| Formula | Symmetry | System | Functional | Remark | Relative energy vs. Imm2 ordering [meV/atom] |
|---|---|---|---|---|---|
| MgCd2Zn2O5 | Cc | - | SevenNet-l3i5+D3(BJ) (machine-learned potential) | - | 4.712 |
| CsRbCd2SbAs | P4mm, No. 99 | - | DFT-r2SCAN | - | 5.268 |
| Ba5Sr3Ca2Zn2 | I4mm, No. 107 | 29% unlike-species pairs, I4mm ordering | r2SCAN+SOC | doubtful: it includes the strain energy of another functional's geometry | 8.946 |
| MgHg2S3 | Cm, No. 8 | - | DFT-HSE06 | - | 1.966 |
| LaCoNiGa5 | C2/c, No. 15 | - | DFT-HSE06 | doubtful: it includes the strain energy of another functional's geometry | -2.087 |
| Ga5N2P2As | F222, No. 22 | - | DFT-HSE06 | doubtful: it includes the strain energy of another functional's geometry | -3.574 |
| Na3BrI2 | P1, No. 1 | 56% unlike-species pairs, Cm ordering | DFT-HSE06 | doubtful: it includes the strain energy of another functional's geometry | 0.014 |
| Y2Sc2InN5 | Immm, No. 71 | - | MACE-MPA-0 (machine-learned potential) | - | 5.673 |
| RbKMg2BiSb | Pmm2, No. 25 | - | SevenNet-0 (machine-learned potential) | - | -2.009 |
| Rb2PdSSe | C2/m | C2/m order with 50% unlike pairs | DFT-r2SCAN | - | -0.856 |
| InAl2Ga2Sb5 | P1, No. 1 | - | DFT-HSE06 | - | -0.728 |
| KNaCu2S2 | Pnnm, No. 58 | - | DFT-PBEsol | doubtful: it relaxed to a cell whose proportions differ from the given one's by over 8% | -0.680 |
| HfNbCrN3 | C2/m, No. 12 | - | MS-PBEl | not the ground state; doubtful: it includes the strain energy of another functional's geometry | -8.087 |
| Al5P2AsSb2 | Cm | - | DFT-HSE06 | - | -10.07 |